First-principles data

HSE06-D3(BJ)//r²SCAN+rVV10 run on NH2/NH-terminated β-Si3N4(0001) (6.0 and 6.0 nm⁻², respectively), reaction N-SiHCl2* + N → N-SiCl2* + NH (hydrogen abstraction by a radical; following N-H* + SiHCl3 → N-SiHCl2* + HCl; the grafted Si is bonded to one NH of the surface), 1.50 nm² supercell (remark: not checked against measurements) finished: E_rxn (non-interacting reactants to non-interacting products) = 0.25 eV, ΔE_rxn from separated reactants to products still adsorbed on the surface = 0.07 eV, desorption energy of the gas-phase product = 0.17 eV
RPBE//r²SCAN+rVV10 run on low-cristobalite SiO2(101) carrying 4.9 single (Q³) SiOH groups per 100 Å², reaction O-AlMe(OiPr)* + H2O → O-AlMe(OH)* + iPrOH (co-reactant's ligand exchange; following O-H* + AlMe2(OiPr) → O-AlMe(OiPr)* + CH4; the grafted Al is bonded to one O and one OH of the surface), 1.63 nm² supercell (remark: not checked against measurements) finished: E_rxn (non-interacting reactants to non-interacting products) = 0.13 eV, reaction energy from separated reactants to separated products at the most favorable site found = -0.20 eV, ΔE_rxn from separated reactants to products still adsorbed on the surface = -0.50 eV, desorption energy of the gas-phase product = 0.63 eV